[HSE06] Mg3Sc4Al in P4/mmm: elastic stiffness coefficient c33 = 75.97 GPa, elastic stiffness coefficient c44 = 71.82 GPa, VRH Poisson's ratio = 0.223, longitudinal sound velocity vl (polycrystalline) = 6.512 km/s, aggregate shear-wave velocity VS = 3.888 km/s, Debye temperature from elastic wave velocities = 456.0 K
[PBEsol+DMFT] PrVOSe2 in C2/m: highest long-lived on-site d-electron moment in the paramagnetic (PM) phase = 2.135 μB, largest instantaneous d-electron local moment = 2.510 μB
[PBEsol] RuNi5Si6 in Pmm2: density of states N(E) averaged over approximately EF ± 0.4 eV = 0.274 states/eV per atom, shear modulus (VRH average) = 92.90 GPa, Young's modulus E in the Hill approximation = 241.5 GPa, VRH Poisson's ratio = 0.300, longitudinal sound velocity vl (polycrystalline) = 6.956 km/s, aggregate shear-wave velocity VS = 3.720 km/s
[r2SCAN] RbOsF6 in R-3m: effective mass of electrons = 5.27 mₑ
[BEEF-vdW] IrPtRh4Ni2Al8 in Imm2, [001] axis strained by -4.5%, remaining dimensions unchanged: density of states N(E) averaged over approximately EF ± 0.4 eV = 0.460 states/eV per atom
[PBEsol] AgAuAl2S4 in P2221, on the lattice of AgAuGa2S4: effective mass of electrons = 0.18 mₑ
[HSE06] Mg4La4N4SO3 in Cm, +4.5% biaxial strain parallel to (001), zero out-of-plane strain: computed energy gap = 1.83 eV
[SG4] NbW5Mo in Fmm2: density of states N(E) averaged over approximately EF ± 0.2 eV = 0.423 states/eV per atom
[HSE06] NbTa5Mo6 in Immm: computed energy gap = 0.00 eV
[N12] Y2Ir2Co in Immm, at 10 GPa: density of states N(E) averaged over approximately EF ± 0.2 eV = 0.985 states/eV per atom, spin polarization P close to the Fermi level = -42.33 %, largest atomic spin magnetic moment = 0.751 μB
[PBEsol] ZnSe in P42/mnm, +1.5% (100) biaxial strain: effective mass of electrons = 0.10 mₑ; vs measured: unstrained ZnSe (F-43m): electron mass 0.141 m_e (cyclotron mass at 117 meV photon energy, cyclotron resonance)
[PBEsol] V5Cr4 in I4/mmm: formation energy per atom = -0.08 eV/atom
[r2SCAN] ReRu2Sb in Fm-3m, constrained to the MnRu2Sb lattice: density of states N(E) averaged over approximately EF ± 0.2 eV = 0.484 states/eV per atom, mean Fermi velocity ⟨vF⟩ = 4.310 10⁵ m/s, spin polarization P close to the Fermi level = 77.90 %, largest atomic spin magnetic moment = 1.746 μB
[PBEsol+D3(BJ)] SrAg2 in P6/mmm: formation energy per atom = -0.20 eV/atom
[CHGNet 0.3.0 (machine-learned potential)] USi3 in Pm-3m: longitudinal sound velocity vl (polycrystalline) = 5.253 km/s, aggregate shear-wave velocity VS = 2.383 km/s, Debye temperature from elastic wave velocities = 315.4 K
[PET-MAD-S 1.6 (machine-learned potential)] V2Au3 in I4/mmm: min. optical phonon freq. at Γ (imag. as negative) = 55.01 cm-1